an isolated pair of neutral Pd and Ba atoms, lowest electronic state found, relative to the separate atoms / scalar-relativistic PBE0 (remark: not checked against measurements) / interaction energy at a separation of 0.35 Å: 9328.7 eV / interaction energy at a separation of 0.4 Å: 6485.1 eV / interaction energy at a separation of 0.45 Å: 4687.2 eV / interaction energy at a separation of 0.5 Å: 3464.2 eV / interaction energy at a separation of 0.6 Å: 1944.3 eV / interaction energy at a separation of 0.7 Å: 1128.1 eV
SiH2Cl2* ⟶ SiHCl2* + H* at the Si-terminated (011) facet of IrSi (lattice constants b < a < c) / rev-vdW-DF2 (remark: not checked against measurements) / reaction energy with each species adsorbed separately: -1.63 eV
clean Si(111)-2×2 with adatoms, band of the scissor of PH2 bonded to Si (one mode per cell) at the reacting site after the step PH3(g) → PH2* + H* (at an adatom and the nearest rest atom (bare Si and bare Si)), 1.5 nm² supercell / PBEsol (remark: the product may have lower forms) / harmonic frequency: 1015 cm^-1
amorphous LaAlO3, reaction La-O + H2O → La-OH + H-O of one molecule with one La-O bond, at the bond with the lowest transition state found / rev-vdW-DF2 on r2SCAN+rVV10 geometries (remark: barely checked against measurements; a learned potential made the glass; probably about 0.2 eV too low, to judge by coupled cluster on molecules; the search is unsure in glasses with a metal; the molecule may have easier ways to react; the attacked bond doesn't fully break) / transition-state energy above the molecule's lowest state beside the bond: 0.03 eV
Ca2AgSi3 (Fmmm), r2SCAN structure, axes a < b < c / LAK + Boltzmann transport with a constant mean free path (remark: the same calculation in r2SCAN missed its lab check; the mean Hall coefficient's sign depends on the scattering that is assumed; so anisotropic that a polycrystal's value can lie far from the mean) / ordinary Hall coefficient R_0 at 295 K in a weak field parallel to a (negative for electron-like carriers): -3.60 ×10⁻¹⁰ m³/C / ordinary R_H (B ∥ b, B → 0, 295 K): -18.2 ×10⁻¹⁰ m³/C / low-field ordinary Hall coefficient R_H at 295 K for B ∥ c: 17.3 ×10⁻¹⁰ m³/C / direction-averaged ordinary low-field Hall coefficient R_H at 295 K (negative for electrons): -1.48 ×10⁻¹⁰ m³/C
sp²-bonded amorphous BN, one Cl2 molecule, most stable location in one simulation box, center-to-nearest-atom distance in undisturbed glass: 2.63 Å, shortest contact: Cl···N 2.25 Å / rev-vdW-DF2 on r2SCAN+rVV10 geometries (remark: not checked against measurements; the glass is a bond-switching model; for the intact gas, which may also react with the glass) / solution energy E_sol (gas-phase reference, negative = bound): -0.04 eV
Ta2O5 (amorphous, 4.7 surface OH per nm²), C atom (in C6H18N3Ti; bonded to 3 H and N; one of 6 alike) of the adsorbed product of the step O-H* + Ti(NMe2)4 → O-Ti(NMe2)3* + HNMe2, surface concentration Γ = 0.79 nm⁻² / PBEsol ΔSCF on r2SCAN+rVV10 geometries (remark: its lab check passed, but had no case like this; one small patch, and a learned potential made the glass; the surface is metastable, as it has a lower form; the product may have lower forms) / C 1s core ionization energy (relative to the vacuum level of the surface with no adsorbate, calibrated using one experimental peak): 290.00 eV
Mg adatom on suspended graphene containing a divacancy (DV) / HSE06+rVV10 on r2SCAN+rVV10 geometries (remark: not checked against measurements; leaving the opening costs more) / permeation barrier across the sheet, referenced to the lowest-energy site: 0.90 eV
the gas-phase ion-pair formation e⁻ + CHFBrI → CHFBr⁺ + I⁻ + e⁻ / r2SCAN-D4//ωB97X-D3(BJ) (remark: not checked against measurements) / 0 K thermochemical threshold energy: 7.36 eV
the gas-phase ion-pair formation e⁻ + nBu → C2H5⁻ + C2H4⁺ + e⁻, parent molecule: butyl radical / PBE0-D3(BJ)//ωB97X-D3(BJ) (remark: not checked against measurements) / 0 K thermochemical threshold energy: 11.68 eV
Al(CH3CH(CH2)CH3)3F* → Al(CH3CH(CH2)CH3)3* + F* on the Al-terminated γ-TiAl(110) surface / harmonic transition-state theory on optB88-vdW//rev-vdW-DF2 (remark: the same calculation in rev-vdW-DF2 missed its lab check on barriers; only an estimate, as no saddle converged) / log₁₀ of the forward rate constant k_f (s⁻¹) at 200 °C: 1.2 / log₁₀ of the forward rate constant k_f (s⁻¹) at 300 °C: 3.3 / log₁₀ of the forward rate constant k_f (s⁻¹) at 400 °C: 4.7 / base-10 logarithm of the per-site reverse rate constant in s⁻¹ at 300 °C and unit coverages: 11.1
pristine RuAl(110), I atom (in ISi; bonded to Si) of reacted SiI4 (split into ISi (on Ru) and 3 × I (on Ru)), surface concentration Γ = 1.00 nm⁻² / RPBE ΔSCF on r2SCAN+rVV10 geometries (remark: its lab check passed, but had no case like this; other products may be lower; a charge-transfer final state, so the main line may lie higher) / I 3d5/2 XPS peak position on a Fermi-referenced binding-energy scale calibrated with one measured line: 619.66 eV
gaseous AlCl(NMe3), name: chloro(trimethylamine)aluminium / ωB97X-D3(BJ) / q_Hirshfeld(Al): 0.07 e / q_Hirshfeld(Cl): -0.31 e / Hirshfeld charge on the trimethylamine ligand: 0.24 e
clean Cu(111) surface, S atom (bonded to 2 C, and to Cu of the surface) of intact adsorbed thiophene, surface concentration Γ = 1.14 nm⁻² / r2SCAN+rVV10 / d_S-C: 1.73 Å / S–Cu bond length to the surface: 2.42 Å / height above the topmost non-hydrogen atom of the adsorbate-free surface: 2.5 Å
clean ruthenium (0001) versus OH-terminated amorphous SiO2 (4.1 OH/nm²), initial uptake of tricarbonyl(1,3-cyclohexadiene)ruthenium after the inhibitor butylphosphonic acid (100 Pa; a full layer wherever it stays), 10 Pa precursor partial pressure / transition-state theory on rev-vdW-DF2//r2SCAN+rVV10 (no better than guessing on published processes) (remark: this method missed its lab check on sticking probabilities; first steps on ideal surfaces, not a film's selectivity; one patch of a glass that a learned potential made; the slab has a lower form; this approach missed its lab check on selectivity; uptake on Ru(0001) is rough; uptake on SiO2 is rough) / log10 of the uptake rate ratio of Ru(0001) to SiO2 at 150 °C: -55.8 / log10 of the uptake rate ratio of Ru(0001) to SiO2 at 250 °C: -45.9
2H-WS2 (space group P63/mmc) with P replacing 1% of the S atoms (3.7×10²⁰ cm⁻³), bulk layered compound, periodic impurities in the neutral charge state, lattice vectors from r2SCAN+rVV10 before doping, SOC off / TASK on r2SCAN+rVV10 geometries (remark: the same calculation in HSE06 missed its lab check) / m*_opt along c (rigid-band model of the undoped host at the same hole density): 0.768 m0 / rigid-band in-plane (⊥ c) optical effective mass of the undoped host at the same hole density: 0.651 m0
amorphous multicomponent oxide with In, Ga and Zn cations in a mole ratio of 2:1:1, O atom (bonded to 3 In and 1 Zn at 1.98 to 2.31 Å), quenched, defect-free, sample ID 7 / HSE06 on r2SCAN geometries (remark: such values missed their lab check; a learned potential made the glass) / nuclear quadrupole coupling constant C_Q of ¹⁷O: -2.38 MHz
gas-phase reaction HfEt(NMe2)3 → Hf(NMe2)3 + Et / ωB97M(2)//PBE0-D3(BJ) (remark: not checked against measurements) / ΔH_diss(298 K) of the bond: 314.8 kJ mol⁻¹
solid In2(C6H12NO)2(Me)4 (C6H12NO has SMILES CC([O-])=NC(C)(C)C), molecular crystal, space group P-1, hypothetical packing copied from the Al analogue / rev-vdW-DF2 / shortest intermolecular indium–carbon contact distance: 4.04 Å
the aqueous oxidation of the Ge-Ge bond of Ge(GeH3)(OH)2-GeH3 (a cluster model of germanium) by peracetic acid, 3 further explicit waters, etchant at 1 mol/L, multistep oxidation / PBE0-D3(BJ)/SMD//B3LYP-D4 (remark: this method missed its lab check; ωB97M-V's barriers for Ge and SiGe are far above those from measured etch rates) / activation free energy at 25 °C (largest rise from the reactants or any earlier minimum): 96.0 kJ mol⁻¹ / base-10 logarithm of the per-bond Eyring rate in s⁻¹ at 25 °C and an etchant concentration of 1 mol L⁻¹: -4.0
surface reaction MoI2(ads) → MoI(ads) + I(ads) on the Mo/N-terminated (001) plane of β-Mo2N / optB88-vdW//rev-vdW-DF2 (remark: the same calculation in rev-vdW-DF2 missed its lab check; the program warned about an electronic state) / E_TS − E_IS, with the adsorbed reactant as initial state: 0.10 eV
loss of one F atom from adsorbed MoO2F to the Mo(110) surface, leaving MoO2* and F*, at a carbon precoverage of 7.1 atoms per nm², 1.12 nm² surface supercell / harmonic transition-state theory on optB88-vdW//rev-vdW-DF2 (remark: the same calculation in rev-vdW-DF2 missed its lab check on clean surfaces' barriers; the surface itself rearranges; the layer has a lower arrangement that the search missed; the barrier may be too high, as the path starts above the reactants' lowest state; the search may have missed a lower arrangement of the layer; may include a further rebuilding of the surface; DFT didn't follow the whole path) / log₁₀ of the forward rate constant k_f (s⁻¹) at 200 °C: 5.3 / log₁₀ of the forward rate constant k_f (s⁻¹) at 300 °C: 6.5 / log₁₀ of the forward rate constant k_f (s⁻¹) at 400 °C: 7.3
amorphous Si3N4 with 4.3×10¹⁴ cm⁻² NH2 and 4.3×10¹⁴ cm⁻² NH, reaction Ru(dmbd)(CO)3 → Ru(dmbd)(CO)2* + CO (Ru(dmbd)(CO)3 = tricarbonyl(2,3-dimethylbutadiene)ruthenium) at a full inhibitor layer of acetic acid (bound by AcOH + NH2* → C2H3O2* + NH3; 4.3 per nm²), less one molecule per cell,, 1.16 nm² surface unit cell / r2SCAN+rVV10 (remark: not checked against measurements; its edge-sharing tetrahedra may be unusually reactive; one patch of a glass that a learned potential made; the separated products may be too high; the slab has a lower form) / E(separated products) − E(separated reactants): 0.65 eV
zincblende silicon carbide, Cd_{C} / HSE06 / nearest-neighbour distance d_NN of Cd (neighbour: Si), charge +4: 2.41 Å / Cd dopant offset from the lattice site at q = +4: 0.01 Å / nearest-neighbour distance d_NN of Cd (neighbour: Si), charge +3: 2.36 Å / Cd dopant offset from the lattice site at q = +3: 0.35 Å / nearest-neighbour distance d_NN of Cd (neighbour: Si), charge +2: 2.35 Å / Cd dopant offset from the lattice site at q = +2: 0.41 Å